{"formula": "aqueous [NbOCl₂(OH)₃]²⁻ ion", "case": "singlet state, distorted octahedral geometry", "xc": "ωB97M-V/SMD//B3LYP-D4 with no outer waters", "lowest Wiberg index of any niobium–chlorine bond": 0.24, "maximum Nb–Cl Wiberg bond index": 0.47, "Wiberg bond index for Nb–O(oxido)": 1.77, "smallest Nb–O(hydroxide) Wiberg bond index (WBI)": 0.72, "highest WBI among the Nb–OH bonds": 0.75}